Computed values

We ran r2SCAN+SOC on the (0 0 1) surface plane of orthorhombic Hf5Ru6Sn [Immm] (d_slab = 20.4 Å) and found that its work function is 4.4 eV.

When the (11-20) surface plane of trigonal PdNiCuIn2 [P3m1] (d_slab = 6.4 Å) is calculated with HSE06, the work function is 4.4 eV.

We ran rMS-RPBEl on the (1 0 1) surface plane of tetragonal La4Sc [I4/mmm] (d_slab = 10.7 Å) and found that its work function is 2.7 eV.

We ran r2SCAN+D3(BJ) on the (0 1 0) surface plane of monoclinic Ca3YZr2N6 [C2/m] (d_slab = 10.0 Å) and found that its work function is 3.9 eV.

When a (001) film of TaNb11 (about 15 Å thick, with W for the outermost Nb) is calculated with HSEsol, the work function is 4.1 eV.

We ran N12 on the (0 1 0) surface plane of monoclinic Mg3Au2Zn4 [C2/m] (d_slab = 8.5 Å) and found that its work function is 3.8 eV.

When the (0 1 0) surface plane of orthorhombic LaCo2Ga5 [Immm] (d_slab = 10.2 Å) is calculated with r2SCAN, the work function is 4.1 eV.

When the (0 0 1) surface plane of epsilon1-copper germanide (d_slab = 4.5 Å) is calculated with HSE06 (remark: doubtful), the work function is 4.7 eV. Measurements on Cu3Ge (ε1 (orthorhombic), Pmmn) find a work function of 4.47 eV (film, epitaxial on c-plane sapphire, twinned, average over surface, KPFM).

When a (101) film of CoAu5 (slab thickness ca. 11 Å, Miller indices {331} in the underlying cubic lattice, Zn substitution at the outermost Au positions) is calculated with HSE06 (remark: doubtful), the work function is 4.4 eV.

We ran r2SCAN on the (10-10) surface plane of delafossite YCuO2 [R-3m] (d_slab = 5.1 Å) (remark: doubtful) and found that its work function is 4.1 eV.

We ran PBEsol on a (10-10) film of GdPt2In (about 8 Å thick, with yttrium in place of the outermost gadolinium) and found that its work function is 4.0 eV.

When the (1 0 0) surface plane of tetragonal LaRuIrP2 [P4/nmm] (d_slab = 8.4 Å) is calculated with vdW-DF-C09, the work function is 3.8 eV.